* Σ15 (5-12)[11-2] symmetric tilt grain boundary in diamond-cubic Si: DFT (r2SCAN) (remark: may depend on the cell's size) maximum interstitial hole radius (hole center to nearest nucleus) 2.79 angstrom
* Hf(cyclo[C(CH2)CHCHCHCH]) adsorbed on Si-terminated HfSi(210) (axes b < c < a): rev-vdW-DF2 adsorbate net charge from Bader charge analysis 0.38 e, work-function difference between the surface with and without the adsorbate, one adsorbate per 1.07 nm² -0.38 eV, maximum harmonic vibrational wavenumber of the adsorbate 3149 1/cm
* organosilicate glass (SiCOH) with CH3/Si = 1/3 (Si$_{30}$C$_{10}$O$_{55}$H$_{30}$ model), reaction Si-CH3 + H2O → Si-OH + CH4 of one molecule with one Si-CH3 bond, one bond selected for low E$_{TS}$, r = 1.83 Å, θ(Si–C–X) = 110°/111°/112°, nearest neighbors of attacked Si: 3 O and 1 C, of leaving C: 3 H and 1 Si: r²SCAN+rVV10 (remark: not checked against measurements; the glass is a bond-switching model) reactant complex energy with respect to the isolated molecule and the empty glass -0.02 eV
* gas-phase dissociation HfCp2H2 → HfCpH2 + Cp: r²SCAN-D4//ωB97X-D3(BJ) (remark: not checked against measurements) dissociation energy at 0 K 4.72 eV
* aqueous-phase reaction of the OH⁻ anion with the cyclic silicon nitride cluster Si(OH)$_{2}$NH(SiH$_{2}$NH) that breaks the Si–N bond of Si(OH)$_{2}$-NH, explicit solvation by 3 further H2O, 1 mol dm⁻³ etchant, by an associative mechanism: LC-ωPBE-D3(BJ)/SMD//B3LYP-D4 (remark: this method missed its lab check; in ωB97M-V/SMD it lies below a neighboring minimum, so is no barrier from that side) ΔG$_{TS2}$ (Si-N breaking + 2 H transfers, T = 25 °C, relative to the free reactants) -1.1 kJ/mol
* amorphous In-Ga-Zn oxide (In:Ga:Zn = 2:1:1), O atom (bonded to 2 In, 1 Ga and 1 Zn at 1.89 to 2.37 Å), defect-free, quenched sample 5: r²SCAN with semicore states (remark: such values missed their lab check; a learned potential made the glass) ¹⁷O quadrupole coupling C_Q (eQV_zz/h) 3.15 MHz
* amorphous SiO$_{2}$ surface with OH at an areal density of 4.1 nm⁻², F atom (in C2F3O2; bonded to C; one of 3 alike) of the adsorbed product of the step OH* + CF3COOH → O2CCF3* + H2O, at a coverage of 0.69/nm²: PBEsol ΔSCF on r²SCAN+rVV10 geometries (remark: not checked against measurements; one small patch, and a learned potential made the glass; the surface is metastable, as it has a lower form; the product may have lower forms) F 1s core-level shift with respect to C-bound F in gaseous CF$_{3}$COOH -0.60 eV
* bare Mo(110), MoO2Cl2 adsorbed on a full inhibitor layer of 1,2,4-triazole (bound by triazole → C2H3N3*; 2.6 per nm²), less one molecule per cell,, 1.54 nm² cell: transition-state theory on r²SCAN+rVV10 (remark: not checked against measurements; with estimated vibrations) molecular desorption activation energy from the local Arrhenius slope at 400 °C 5.08 eV, log10 of the frequency factor for molecular desorption in s⁻¹ at 400 °C 18.2, log10 of the first-order rate constant for molecular desorption in s⁻¹ at 250 °C -30.8, log10 of the first-order rate constant for molecular desorption in s⁻¹ at 400 °C -19.9, log10 of the first-order rate constant for molecular desorption in s⁻¹ at 550 °C -13.0
* Pca2_1 ZrO$_{2}$:Ge with 3.12% Ge on the cation sublattice and 3.12% uncompensated O vacancies on the O sublattice, stress-free, Zr$_{31}$GeO$_{62}$ SQS supercell, one configuration: DFT-PBEsol (remark: not checked against measurements) a-axis lattice parameter 5.263 angstrom, b-axis length 5.045 angstrom, c-axis length 5.080 angstrom
* HBr on the pristine bixbyite In$_{2}$O$_{3}$ (111) surface, molecular adsorption, coverage 0.56 nm⁻²: ωB97M-V//r²SCAN+rVV10 (remark: not checked against measurements; at best metastable, as a reacted form is lower in r2SCAN+rVV10) adsorption energy, negative when adsorption is favourable -0.49 eV
* orthorhombic Hf$_{0.5}$Zr$_{0.5}$O$_{2}$(100) slab supported on non-crystalline SiO$_{2}$, Si atom (bonded to 3 O at 1.62 to 1.71 Å and 1 Hf at 2.99 Å; 1.3 Å from the defect's centre; 0.4 Å into the amorphous SiO2 from the interface) at an O vacancy (charge 0; 0.3 Å into the orthorhombic Hf0.5Zr0.5O2 from the interface) in a stack: HSE06 ΔSCF (remark: atoms' shifts narrowly missed their lab check; one small model of the interface; the alloy is an ordered stand-in; the frozen core made Si's shifts 12% too large in test molecules) change in the same atom's Si 2p binding energy on introducing the defect -1.23 eV
* Cu$_{2}$O(100) slab with 5.6 bridge-bonded OH per nm² (native Cu oxide model), reaction O-[C4H12NSi]* + Ru(EtCp)2 → O-Ru(EtCp)* + [C4H12NSi]EtCp (Ru(EtCp)2 = bis(ethylcyclopentadienyl)ruthenium) at a full inhibitor layer of bis(dimethylamino)dimethylsilane (bound by SiMe2(NMe2)2 + H* → SiC4H12N* + C2H7N; 1.4 per nm²), less one molecule per cell,, 1.43 nm² periodic slab, gas held at 10 Pa: transition-state theory on optB88-vdW//r²SCAN+rVV10 (remark: not checked against measurements; from a constrained structure, not a true saddle; with estimated vibrations) log10 of the rate constant from the adsorbed state in s⁻¹ at 250 °C -31.4